Simulation summary

compound; symmetry; case; method; remark; binding energy of the lowest-energy configuration found (positive = attractive) [eV]
hexagonal ruthenium metal; P63/mmc; interstitial nitrogen atom paired with a substitutional sulfur atom on the ruthenium site, 96-site supercell; PBEsol on rescaled r2SCAN geometries; "not checked against measurements; the interaction reaches far, so further shells and periodic images may matter"; 0.939